K2 Li1 Na1 Te4 Zn2 (No. 21) | r2SCANh (remark: doubtful: it includes the strain energy of another functional's geometry) | mixing energy relative to KLiZnTe<sub>2</sub> and KNaZnTe<sub>2</sub> in the I-4m2 structure -0.359 meV atom⁻¹